Calculated properties

crystal, symmetry, case, functional, remark, result
NaHgF3, "R3c, No. 161", "Na_{Hg} (q = 0), 40 atoms/cell", r2SCAN, -, mean outward shift of the defect site's first shell of neighbours 0.001 Å; largest shift of a host atom 0.241 Å
Pb2CdSnTe4, "R3m, No. 160", "Vac_{Pb} (q = 0) (site 1 of 2), 32 atoms/cell", HSE06, -, theoretical widest gap near the Fermi level 0.581 eV; theoretical gap between filled and empty levels 0.171 eV
AlSb, "P42/mnm, No. 136", "Vac_{Al} (q = 0), in the aluminum-rich limit, using a cell of 32 atoms", MACE-MPA-0+D3(BJ) (machine-learned potential), -, defect formation energy 1.2 eV
TiNb2Cu(110), "P4mm, No. 99", film 4.6 angstroms in thickness, r2SCAN, -, work function 4.3 eV
Sr2ScO3F, "P4/nmm, No. 129", "Vac_{F} (q = 0), 28-atom cell, chemical potentials of the pure elements", HSE06, doubtful: it includes the strain energy of another functional's geometry, defect formation energy 6.4 eV
W4Ag, I4/m, "Cu substituting for Ag, 1 in 5", LDA, -, density of states within about 0.4 eV of the Fermi level 0.780 states/eV per atom
Ga3P2As, Cc, "(010) surface, 5.8 Å film", HISS, -, ionization potential 6.0 eV
In4GaAlSb6, "C2, No. 5", "Tl_{In} (site 1 of 4), on 1 of 12 sublattice sites", r2SCAN, "doubtful: the cells may differ in a second way, such as a distortion that only some of them made, so their differences needn't come from the stated change", lattice constant a 8.147 Å; lattice constant b 24.35 Å; lattice constant c 3.200 Å; change in volume per atom 0.513 %